Calculated properties

DFT (PBEsol) gives Pd₃Sb₂ in Ibam, #72 a density of states within about 0.4 eV of the Fermi level of 0.386 states/eV per atom.

DFT (PBEsol) predicts that a neutral Pt antisite on the Y site in YPt₂Zn in P4/mmm, #123 (32-site supercell) has a density of states within about 0.4 eV of the Fermi level of 0.304 states/eV per atom.

vdW-DF3-opt1 gives Ta2TiC3 in Pmmm a density of states within about 0.4 eV of the Fermi level of 0.318 states/eV per atom.

DFT (PBEsol) gives Hf₅VAg₄ in Cmmm, #65 a density of states within about 0.4 eV of the Fermi level of 0.912 states/eV per atom, a spin polarisation near the Fermi level of -4.28 % and a largest spin moment on one atom of 0.715 μB.

DFT (PBEsol) predicts that LaPtGa₂Ge in Fmm2, #42 has a density of states within about 0.4 eV of the Fermi level of 0.340 states/eV per atom and an energy of mixing from LaPtGa3 and LaPtGe3 in the I4mm structure of -52.33 meV/atom.

DFT (r2SCAN) predicts that Ru substituting for Co in CoPt9Pd2 in P4/mmm (1 in 4) (remark: not the ground state) has a density of states within about 0.4 eV of the Fermi level of 1.229 states/eV per atom, a spin polarisation near the Fermi level of -5.40 % and a largest spin moment on one atom of 2.335 μB.

DFT (r2SCAN) predicts that a neutral Pd antisite on the Fe site in Fe₂RhPd in P4/mmm, #123 (32-site supercell) has a density of states within about 0.4 eV of the Fermi level of 0.619 states/eV per atom, a spin polarisation near the Fermi level of 1.86 %, a net spin moment of the cell of 3.501 μB and a largest spin moment on one atom of 3.427 μB.

DFT (PBEsol) gives a neutral C interstitial in Mg3Y3IrCuZn in P3 (27-atom cell) a density of states within about 0.4 eV of the Fermi level of 0.701 states/eV per atom.

DFT (PBEsol) predicts that a Pb substitutional on In in InFeF₃ in Pm-3m, #221 (1-in-8 replacement) has a density of states within about 0.4 eV of the Fermi level of 0.708 states/eV per atom, a spin polarisation near the Fermi level of -98.71 %, a net spin moment of the cell of 31 μB and a largest spin moment on one atom of 3.445 μB.

DFT (PBEsol) gives a La substitutional on U in UTl₃ in Pm-3m, #221 (1-in-8 replacement) a density of states within about 0.4 eV of the Fermi level of 1.567 states/eV per atom, a spin polarisation near the Fermi level of 6.44 %, a net spin moment of the cell of 3.175 μB and a largest spin moment on one atom of 2.588 μB.

HSE12 predicts that a Mn substitutional on Rh in Zr₃Rh₂PdAl₃ in P31m, #157 (1-in-6 replacement) has a density of states within about 0.4 eV of the Fermi level of 0.344 states/eV per atom.

r2SCAN+rVV10 gives Sc₄IrNi₂Cu in R-3m, #166 a density of states within about 0.4 eV of the Fermi level of 0.559 states/eV per atom.

DFT (r2SCAN) gives Sc₈As₃PTe₃ in R-3m, #166 a density of states within about 0.4 eV of the Fermi level of 0.540 states/eV per atom.

DFT (LDA) gives Au₂Cu₁₃ in P-1, #2 a density of states within about 0.4 eV of the Fermi level of 0.284 states/eV per atom.

DFT (r2SCAN) gives Si substituting for Ga in Ca3GaO in Pm-3m (1 in 7) a density of states within about 0.4 eV of the Fermi level of 0.488 states/eV per atom.

DFT (r2SCAN) predicts that Ca2AgCu4Ga3 in C222 has a density of states within about 0.4 eV of the Fermi level of 0.416 states/eV per atom.

SOGGA gives a neutral native Ni interstitial in MgNi₆Ga₈ in R-3, #148 (30-site supercell) a density of states within about 0.4 eV of the Fermi level of 0.364 states/eV per atom.

TASK gives CuAl2O4 in Fd-3m a density of states within about 0.4 eV of the Fermi level of 0.430 states/eV per atom, a spin polarisation near the Fermi level of -98.09 % and a largest spin moment on one atom of 0.677 μB.

hybrid DFT (HSE06) predicts that a neutral Cr vacancy (next to 8 Cr) in V3Cr5 in Im-3m (32-atom cell) has a density of states within about 0.4 eV of the Fermi level of 0.616 states/eV per atom.

rVV10 predicts that a neutral W vacancy in W₂TiMoTe₈ in P-6m2, #187 (36-site supercell) has a density of states within about 0.4 eV of the Fermi level of 0.572 states/eV per atom.

DFT (PBEsol) predicts that Zr2Te in C2/m has a density of states within about 0.4 eV of the Fermi level of 0.866 states/eV per atom.

hybrid DFT (HSE06) gives a Hf substitutional on Zr (next to 6 N) in Zr₃Ti₃C₂N₄ in Pmm2, #25 (16.7% Hf doping) a density of states within about 0.4 eV of the Fermi level of 0.261 states/eV per atom.

EV93 predicts that Sr₃In₂Sn₂ in Immm, #71 has a density of states within about 0.4 eV of the Fermi level of 0.351 states/eV per atom.

SG4 gives Au₇CuSn₈ in P-3m1, #164 a density of states within about 0.4 eV of the Fermi level of 0.358 states/eV per atom.

SOGGA gives Hf₂ZrCo₄Si₄ in Immm, #71 a density of states within about 0.4 eV of the Fermi level of 0.674 states/eV per atom.

hybrid DFT (HSE06) gives a Tl substitutional on Al in Co₂AlSi₂ in P-3m1, #164 (1-in-6 replacement) a density of states within about 0.4 eV of the Fermi level of 0.233 states/eV per atom.

hybrid DFT (HSE06) predicts that an As substitutional on Sn in Ag₂Sn in C2/m, #12 (1-in-12 replacement) has a density of states within about 0.4 eV of the Fermi level of 0.277 states/eV per atom.

DFT (r2SCAN) predicts that a vanadium substitutional on Ti (12-fold site) in Ti₃B₂ in P4/mbm, #127 (1-in-18 replacement) has a density of states within about 0.4 eV of the Fermi level of 0.906 states/eV per atom.

hybrid DFT (HSE06) gives a Hf substitutional on La in LaRu₂AlO₆ in Pmn2₁, #31 (1-in-4 replacement) a density of states within about 0.4 eV of the Fermi level of 0.177 states/eV per atom.

DFT (PBEsol) predicts that AgZnIn in P3m1, #156 (remark: doubtful) has a density of states within about 0.4 eV of the Fermi level of 0.325 states/eV per atom.

DFT (PBEsol) predicts that a Ni substitutional on Pt in MgPt₂Zn₂Ga₂ in R-3m, #166 (1-in-8 replacement) has a density of states within about 0.4 eV of the Fermi level of 0.271 states/eV per atom.

hybrid DFT (HSE06) gives Bi2Te3-type indium(III) telluride a density of states within about 0.4 eV of the Fermi level of 0.219 states/eV per atom.